Simulation summary

marcasite iron(II) disulfide (Pnnm), (101) surface plane
functional: HSE06, with the vacuum from r2SCAN+rVV10
ionization energy I from DFT-HSE06: 5.61 eV
EA (HSE06): 3.39 eV

tetragonal GaCoGe (P4/nmm)
functional: DFT-r2SCAN
ΔEf: -0.14 eV/atom

3-fold coordinated fluorine atom in a 2 nm HfO2 dielectric (1.1 nm SiO2 underlayer, +0.2 V dipole)
functional: DFT-HSE06
binding energy Eb: 0.000 eV

zinc-doped GaP with a dopant concentration of 10^19.3 cm⁻³, annealed at 550 °C after growth at 950 °C, an anion share of 0.5 and a hydrogen partial pressure of 10^−1 bar
functional: HSE (33% exact exchange) defect and phase energies in mass action
log10 concentration at the solubility limit (at./cm³): 19.49
dopant chemical potential relative to saturation: -0.0562 eV

trigonal ThCdTeO6 (P312)
functional: r2SCAN+rVV10
net magnetization: 0.00 μ_B/atom

BN: monolayer hexagonal BN with 2 B and 2 O added, and 1 N removed, structure a323c5
functional: our DFT code (PBEsol)
total energy change from the initial state: -3.08 eV

magnesium-doped CuAlO2 with a dopant concentration of 10^20 cm⁻³, grown at 1100 °C with anion and copper shares of 0 and 0.5 respectively
functional: VASP (PBEsol)
dopant chemical potential relative to saturation: -0.544 eV

Pb3ZnSnGe4O14 (P1)
functional: DFT-r2SCAN
density: 6.79 g/cm3
decomposition energy (negative if stable): 14 meV per atom
atomisation energy per atom: 4.67 eV/atom

cubic CsLiMoO4 (cesium lithium molybdate) (F-43m)
functional: DFT-r2SCAN
net magnetization: 0.00 μ_B/atom

H3SiNMe2 precursor at a process temperature of 120 °C
functional: B3LYP-D3(BJ) energies with OrbMol vibrations in transition-state theory
log₁₀ of the oxide selectivity S_oxide: 8.58

trigonal Ce2N2Te (P-3m1), (01-11) surface plane
functional: r2SCAN+rVV10
γ_surf: 0.78 J m⁻²

monoclinic Hg2GeO4 (C2/c)
functional: DFT-HSE06
computed energy band gap: 2.55 eV

cubic Ca2SbBr (Fm-3m)
functional: DFT-r2SCAN
ΔEf: -1.46 eV/atom

Cu: the Cu(111) surface with 1 Cu, 2 O and 1 S added, structure e35e62
functional: our DFT code (PBEsol)
total energy change from the initial state: -1.02 eV

Pb3I4Br2 (R-3m)
functional: r2SCAN+rVV10
net magnetization: 0.00 μ_B/atom

Sb2O5 (C2/c)
functional: DFT-r2SCAN
net magnetization: 0.00 μ_B/atom